Simulation summary

- Pt(MeCp)Me3 adsorbed on Si0.5Ge0.5(100)-(2×1), with one H on each dimer atom, coverage 0.82 per nm², intact: r²SCAN+rVV10 (remark: one random arrangement of the alloy) shortest nonbonded Pt···H distance between adsorbate Pt and surface H 3.07 Å
- the reaction C2H6* → 2 CH3* on Si-terminated HfSi(210) (axes b < c < a): optB88-vdW//rev-vdW-DF2 (remark: the same calculation in rev-vdW-DF2 missed its lab check) E_TS − E_IS, with the adsorbed reactant as initial state 2.58 eV, E_TS − E(gas-phase reactant) 2.13 eV
- polar orthorhombic ZrO2 (space group 29) with cation-site Y at 6.25% and compensating O vacancies on 1.56% of the O sublattice, (111) film at +1% biaxial strain, one quasi-random Zr30Y2O63 cell, single domain, axis 1 the long one and 3 along the polarization as counted from fluorite: r2SCAN (remark: not checked against measurements) stiffness coefficient C11 304 GPa, stiffness coefficient C22 366 GPa, stiffness coefficient C33 367 GPa, stiffness coefficient C23 118 GPa, stiffness coefficient C13 88 GPa, stiffness coefficient C12 115 GPa
- amorphous In-Ga oxide (In:Ga = 1:5), Ga atom (bonded to 4 O; 3.43 Å from the defect) at an O vacancy holding two H (charge 0; as two H on metals; the missing O was bonded to 3 Ga; nearest metals Ga at 2.0 Å, Ga at 2.0 Å, Ga at 2.5 Å, Ga at 3.2 Å and Ga at 3.6 Å): LAK on r²SCAN geometries (remark: such values missed their lab check; a learned potential made the glass; the sign means little, as η is near 1) ⁷¹Ga quadrupolar coupling constant C_Q 6.9 MHz
- Ru(C2H4)(CO)2 + CO dissociation channel of the isolated Ru(C2H4)(CO)3 molecule: PBE0-D3(BJ)//ωB97X-D3(BJ) (remark: not checked against measurements) energy required to break the bond at T = 0 K 1.69 eV
- a-HfO2 between two Ti3AlC(001) contacts, O atom (bonded to 1 Si at 1.65 Å and 2 Hf at 2.04 to 2.15 Å; bonded to the added Si; 4.6 Å into the amorphous HfO2 from the electrode's outer plane) at Si on Hf's site (3.2 Å into the amorphous HfO2 from the electrode's outer plane) in a stack: LAK ΔSCF on r²SCAN geometries (remark: atoms' shifts narrowly missed their lab check; one small model of the interface; the stack's own moments are left out; the shift's zero is unsure by a few tenths of an eV) O 1s core-level shift (CLS) referenced to the average binding energy 3 to 5.5 Å from the metal in amorphous HfO2 with the defect absent 1.24 eV
- OH-terminated amorphous Al2O3 (7.2 OH nm⁻²), reaction O-H* + Hf(MeCp)2Me(OMe) → O-Hf(MeCp)2Me* + MeOH (Hf(MeCp)2Me(OMe) = methoxo(methyl)bis(methylcyclopentadienyl)hafnium), 2.22 nm² cell: rev-vdW-DF2//r²SCAN+rVV10 (remark: r2SCAN+rVV10 missed its lab check on barriers; a lower path may exist; one patch of a glass that a learned potential made; the slab has a lower form) ΔE_TS (vs. separated reactants) -0.52 eV
- ZrHfO4 in Pc, La dopant on a Hf site (LaHf), polar orthorhombic phase, Hf and Zr in alternate (001) planes, charge +2, spin 3/2, about C1 symmetry, nucleus: O with 2 Zr at 2.09 to 2.34 Å, 1 Hf at 2.20 Å and 1 O at 2.25 Å, 2.78 Å from the atom with the most spin: DD-PBE0 on HSE06 geometries (remark: a lower, rearranged state exists; the defect's images may have set the spin's place) ¹⁷O A_iso -16.4 MHz, ¹⁷O axial hyperfine parameter b with A∥ = a + 2b -27.0 MHz, ¹⁷O quadrupole coupling constant -8.40 MHz, spin density integrated over the atom's Voronoi cell 0.510 electrons
- melt-quenched TaN film of about 15 Å thickness between two fcc Ir(111) crystals, the lowest in energy of 3 small samples, listed from the bottom up, close-packed rows parallel, the two leads twinned: r²SCAN + Landauer transport (remark: this method missed its lab check on sharp joins of pure metals; a learned potential made the glass) area-specific resistance 6.50 fΩ m², mean electron reflectivity 92.5 %, Landauer conductance per unit cross-sectional area 0.1424 ×10¹⁵ S/m²
- a-InGaZnO4 at a low density of 4.75 g/cm³, Ga atom (neighbours O at 1.80, 1.81, 1.84 and 1.88 Å; nearest metal In at 2.99 Å; 2.21 Å from the defect) at an O vacancy (charge +2; the missing O was bonded to 3 In and 1 Ga; nearest metals In at 2.0 Å, Ga at 2.2 Å, In at 2.4 Å, In at 2.8 Å and Zn at 3.5 Å): LAK ΔSCF on r²SCAN geometries (remark: not checked against measurements; a learned potential made the glass; without the cell's charged background, about 0.2 eV higher per unit of positive charge) Ga 2p BE shift vs. mean Ga BE of the defect-free film -0.48 eV
- Cl⁺ fragment ion production via e⁻ + SeCl(SH) → Se(SH) + Cl⁺ + 2e⁻ in the gas phase: r²SCAN-D4//ωB97X-D3(BJ) (remark: not checked against measurements) thermochemical onset at 0 K 15.43 eV
- pristine anatase TiO2(101), ordered monolayer of the thiol C2H6S (R-SH → RS* + H*, R = ethyl, H* on a surface anion), 3.45 molecules per nm², 2 per cell: optB88-vdW on rev-vdW-DF2 geometries (remark: not checked against measurements; protons moved, so the layer isn't quite the equation's product) energy change per molecule on reaction of the gas with the uncoated surface (negative if energy is released) -1.05 eV
- O⁺ fragment ion production via e⁻ + MoO2(OH)2 → MoO(OH)2 + O⁺ + 2e⁻ in the gas phase: r²SCAN-D4//ωB97X-D3(BJ) (remark: not checked against measurements; a ground state's spin is unsure) thermochemical onset at 0 K 20.56 eV
- amorphous indium-gallium oxide (3:1 In:Ga), O atom (bonded to 1 In and 2 Ga at 1.85 to 2.19 Å), defect-free, quenched sample 4: LAK on r²SCAN geometries (remark: such values missed their lab check; a learned potential made the glass) nuclear quadrupole coupling constant C_Q of ¹⁷O -4.59 MHz
- clean (110) facet of W, MoCl5 adsorbed on a full inhibitor layer of trimethoxy(propyl)silane (bound by Si(nPr)(OMe)3 → SiC5H13O2* + CH2O* + ½ H2; 2.0 per nm²), less one molecule per cell,, 1.48 nm² cell, gas at 10 Pa: transition-state theory on r²SCAN+rVV10 (remark: not checked against measurements; the reference layer relaxed to a lower form; with estimated vibrations) base-10 logarithm of the equilibrium fractional coverage of the intact adsorbate at 400 °C, without reactions 0.0
- O at an interstitial site in amorphous In-Ga oxide (In:Ga = 1:2 at. ratio), at a site where it rests at charge 0 as a peroxide ion, with O bonded to Ga at 1.95 Å, In at 2.36 Å, and O bonded to Ga at 1.91 Å, In at 2.17 Å, Fermi level at the conduction band minimum, against ½O2: DD-PBE0 (remark: a learned potential made the glass; not checked against measurements, and a related check on crystals missed; one site in one model) formation energy at charge 0 1.33 eV
- formation of Ta(NH2)* and (CH3)3CNH2* from Ta((CH3)3CNH2)(NH2)* on the N-terminated (10-11) facet of ε-phase TaN: rev-vdW-DF2 (remark: this method puts whole depositions too far uphill) ΔE of reaction with adsorbates at infinite separation -0.25 eV
- amorphous SiO2 with a surface OH density of 4.1 nm⁻², C atom (bonded to 3 H and O; one of 4 alike) of intact adsorbed Hf(OMe)4, coverage 0.69 per nm²: HSE06 ΔSCF on r²SCAN+rVV10 geometries (remark: not checked against measurements; one small patch, and a learned potential made the glass; the surface is metastable, as it has a lower form) C 1s binding energy shift relative to C bonded to 3 H and O in gas-phase Hf(OMe)4 -0.31 eV
- w-ZnO with a 180° domain wall on (11-20), the armchair inversion boundary, at +3% biaxial strain across the polar axis: HSE06 on r²SCAN+rVV10 geometries (remark: not checked against measurements; small changes of the gap are unreliable) computed VBM–CBM gap (of a single domain, on the supercell's k-mesh) 2.51 eV, computed VBM–CBM gap (with the walls, on the supercell's k-mesh) 2.51 eV, VBM energy measured from the VBM of a single domain 0.01 eV, ΔE_CBM (vs. single domain) 0.02 eV
- wurtzite AlN:Si with 6.25% cation-site substitution and 2.08% of cation sites vacant for charge compensation, (0001) film at +2% biaxial strain, one quasi-random Al44Si3N48 cell: r²SCAN+rVV10 (remark: this method missed its lab check) ε_xx^∞ (x ⊥ c) 4.26, ε_zz^∞ (z ∥ c) 4.40
- 4H-SiC, C–vacancy defect pair (CSi–VSi), 4H polytype, charge -1, Cs symmetry, local vibrational mode: the 2nd highest of 3, in a phonon gap: HSE06 at r²SCAN's lattice (remark: its lab check passed, but had no case like this; the ground state's spin is unsure) harmonic vibrational frequency 721 cm^-1
- TiSi2 in Fddd, free-standing 1.49 nm thick (001) film, with a the shortest axis and c the longest, 7 atomic layers: PBEsol on rescaled r²SCAN geometries (remark: not checked against measurements) energy per atom relative to the bulk crystal at 0 K 0.247 eV atom⁻¹, energy relative to bulk, normalised to the nominal surface area (T = 0 K) 2.13 J/m^2
- polar orthorhombic ZrO2 (space group 29) with cation-site Gd at 6.25% and compensating O vacancies on 1.56% of the O sublattice, (111) film at -2% biaxial strain, one quasi-random Zr30Gd2O63 cell, lowest unconstrained path found for polarization reversal in 32 formula units: r²SCAN+rVV10 (remark: not checked against measurements; the polar phase is strongly distorted) barrier height for polarization switching 18.0 meV per formula unit
- gas-phase DEA reaction GeF4(OH2) + e⁻ → GeF3(OH2) + F⁻: B2GP-PLYP-D3(BJ)//ωB97X-D3(BJ) (remark: not checked against measurements) thermochemical onset at 0 K 1.86 eV